First-principles data

We ran r²SCAN+rVV10 on monoclinic C2H8Co2O8P2 (P2_1/c) and found that its single-crystal elastic constant C11 is 123 GPa, its single-crystal elastic constant C12 is 30.1 GPa, its single-crystal elastic constant C13 is 37.9 GPa, its single-crystal elastic constant C22 is 107 GPa, its single-crystal elastic constant C23 is 25.2 GPa and its single-crystal elastic constant C33 is 117 GPa.

We ran DFT (r2SCAN) on tetragonal V2FePtN (P4/mmm) and found that its V_zz(V) is -6.10 ×10²¹ V/m², its quadrupole asymmetry parameter for vanadium is 0.47, its magnitude of the V quadrupole coupling constant is 7.67 MHz, its highest nuclear quadrupole resonance frequency of vanadium is 1.60 MHz, its V_zz(Fe) is -2.95 ×10²¹ V/m² and its quadrupole asymmetry parameter for iron is 0.00.

We ran r²SCAN+rVV10 on orthorhombic Ca3SbTe (Cmce) and found that its G is 25.4 GPa, its Young's modulus is 62.4 GPa, its Poisson ratio is 0.23, its density is 3.88 g/cm^3, its modulus of hydrostatic compression is 37.3 GPa and its universal elastic anisotropy index is 0.38.

We ran DFT (r2SCAN) on orthorhombic CrTh3N6 (Cmc2_1) and found that its energy offset between the first and second valence bands is 0.04 eV.

When Pt6CuIn (P4/mmm) is calculated with DFT (r2SCAN), the calculated band gap with SOC is 0.00 eV.

We ran DFT (r2SCAN) on monoclinic Bi6ZnO7(PO4)2 (C2) and found that its V_zz(Zn) is 9.89 ×10²¹ V/m², its quadrupole asymmetry parameter for zinc is 0.74, its magnitude of the Zn quadrupole coupling constant is 29.2 MHz and its highest nuclear quadrupole resonance frequency of zinc is 8.06 MHz.

When Sb-121 Moessbauer spectrometry of trigonal ordered Cs0.5K0.5HgSb (P-3m1) is calculated with r²SCAN+rVV10, the chemical isomer shift of antimony with respect to InSb is 0.07 mm/s, the Sb Mössbauer quadrupole coupling constant e²qQ is 14.22 mm/s, the V_zz(Sb) is -32.4 ×10²¹ V/m² and the quadrupole asymmetry parameter for antimony is 0.00.

When monoclinic Pd3RhTe8 (C2/m) is calculated with r²SCAN+rVV10, the Im ε_inter at ħω = 3 eV is 8.4 and the Im ε_inter at ħω = 5 eV is 3.6.

We ran r²SCAN+rVV10 on monoclinic NiCoP2S6 (C2) and found that its band gap pressure coefficient is -39.8 meV/GPa, its calculated volumetric deformation potential of the energy gap is 1.18 eV, its calculated rate of change of the minimum vertical gap with the natural logarithm of volume is 1.16 eV, its logarithmic volume derivative of the magnetic moment is 0.09 and its modulus of hydrostatic compression is 29.7 GPa.

When CoP4 (P21/c) is calculated with DFT (r2SCAN), the atomic volume is 14.4 Å^3/atom.

When LaSnB12 (Fm-3m) is calculated with DFT (r2SCAN), the D(E_F) with spin-orbit interaction is 0.08 per eV per atom.

We ran DFT (r2SCAN) on LiCu2Si (Fm-3m) and found that its CIELAB lightness L* is 56, its CIE a* is 40, its CIELAB b* (+ yellow, − blue) is -21 and its chroma (C*_ab) is 45.

When orthorhombic Zr3O3N2 (Cmc2_1) is calculated with DFT (r2SCAN), the formation energy per atom is -2.84 eV per atom.

When rhombohedral UHIBr (R3m) is calculated with r²SCAN+rVV10 shifted to the HSE06 gap, the calculated absorption onset relative to the band gap is 0.03 eV, the direct optical absorption onset E_onset at 10 μm⁻¹ is 2.45 eV, the α_direct at λ = 589 nm is 0.00 per μm and the ideal solar cell efficiency for a 0.5 μm thick absorber with direct absorption only is 18.2 %.

We ran DFT (r2SCAN) on cubic tricopper silicide (Pm-3m) and found that its Im ε_inter at ħω = 3 eV is 6.3 and its Im ε_inter at ħω = 5 eV is 8.2.

When monoclinic Ca3Mg7In4 (C2/m) is calculated with DFT (r2SCAN), the density of states at the Fermi level is 0.42 per eV per atom.

We ran DFT (r2SCAN) on cubic Zr7Bi (Fm-3m) and found that its R(450 nm) is 55 %, its R(550 nm) is 53 %, its R(633 nm) is 55 % and its R(650 nm) is 55 %.

We ran DFT (r2SCAN) on Ca2Ir2B (Immm) and found that its real part ε_1 of the complex permittivity for 633 nm light is 7.3 and its imaginary relative permittivity (2nk) at 633 nm is 11.

We ran DFT (r2SCAN) on orthorhombic Ba2PdH4 (Pnma) and found that its shortest Pd–H distance is 1.78 Å and its shortest Ba–H distance is 2.76 Å.

We ran r²SCAN+rVV10 on monoclinic AgAuTe2S2 (P2/c) and found that its electron occupation of the 4d subshell per silver atom is 9.8, its DOS-weighted average of E − E_F over occupied Ag 4d states is -4.08 eV, its electron occupation of the 5d subshell per gold atom is 9.4, its DOS-weighted average of E − E_F over occupied Au 5d states is -5.21 eV, its electron occupation of the 5s subshell per tellurium atom is 1.9 and its DOS-weighted average of E − E_F over occupied Te 5s states is -11.50 eV.

We ran DFT (r2SCAN) on tetragonal NiPt2Au (P4mm) and found that its density of states at the Fermi level is 0.76 per eV per atom.

When triclinic C10H13NO5 (P-1) is calculated with r²SCAN+rVV10, the energy offset between the first and second valence bands is 0.10 eV.

When monoclinic KRe2O4F7 (P2/c) is calculated with r²SCAN+rVV10, the single-crystal elastic constant C44 is 13.7 GPa, the single-crystal elastic constant C55 is 18.3 GPa, the single-crystal elastic constant C66 is 16.1 GPa, the single-crystal elastic constant C15 is 3.0 GPa, the single-crystal elastic constant C25 is 0.1 GPa and the single-crystal elastic constant C35 is -0.2 GPa.

We ran r²SCAN+U on trigonal PbCdNiF6 (P-31c) and found that its mean Ni spin moment together with the spin it induces in its surroundings is 2 μB.